Relaxed structures from a DFT study of the gas-phase protolysis Ti(N(CH3)2)2Cl2 + HI → Ti(N(CH3)2)2ClI + HCl

They can include metastable forms and fragments. Learned potentials proposed many of the starting structures.

A free molecule (4 C, 1 Cl, 12 H, 1 I, 2 N and 1 Ti atoms, singlet), relaxed in ωB97X-D3(BJ):
21
pbc="F F F"
Ti -1.028 0.507 0.166
C 0.362 0.249 2.786
H 0.56 1.154 3.388
H 1.146 -0.496 3.013
H -0.611 -0.164 3.086
N 0.354 0.567 1.37
C 1.594 1.141 0.868
H 1.825 2.09 1.384
H 2.438 0.442 1.011
H 1.51 1.364 -0.208
C 0.69 -1.326 -1.513
H 1.148 -0.977 -2.457
H 0.475 -2.405 -1.618
H 1.42 -1.201 -0.702
N -0.518 -0.588 -1.22
C -1.565 -0.717 -2.223
H -1.227 -0.326 -3.199
H -1.874 -1.771 -2.34
H -2.458 -0.138 -1.93
Cl -2.862 -0.293 1.139
I -1.38 2.887 -0.797
